Ba3SrGa4Si4 in P-6m2 | r2SCAN | lowest zone-center optical phonon frequency (negative if imaginary): -45.30 cm-1
hexagonal RhAs (rhodium monoarsenide) in #194 | MACE-MPA-0 (machine-learned potential) | lowest zone-center optical phonon frequency (negative if imaginary): 68.47 cm-1
rhombohedral Na2PbCdCl6 in #146, uniaxial [1-100] strain of +1.5%, laterally clamped | PBEsol | lowest zone-center optical phonon frequency (negative if imaginary): 60.02 cm-1 | orientationally averaged electronic relative permittivity εr,∞: 3.487 | long-wavelength refractive index n∞ averaged over polarisation directions: 1.867
triclinic Cu2InBTe2Se2 in #1 | r2SCAN | lowest zone-center optical phonon frequency (negative if imaginary): 57.49 cm-1